CsNbMoO6 (space group P3) by r²SCAN shifted to the HSE06 gap -> long-wavelength limit of the optical refractive index n∞ 1.96, clamped-ion dielectric permittivity ε(∞) 3.86, real refractive index (589 nm) 2.02, long-wavelength birefringence 0.208, optical anisotropy Δn (589 nm) 0.236, V-number 23
C18H14N2O2 (space group P-1) by r²SCAN+rVV10 shifted to the HSE06 gap -> long-wavelength limit of the optical refractive index n∞ 1.81, clamped-ion dielectric permittivity ε(∞) 3.27, real refractive index (589 nm) 1.86, long-wavelength birefringence 0.260, optical anisotropy Δn (589 nm) 0.297, V-number 20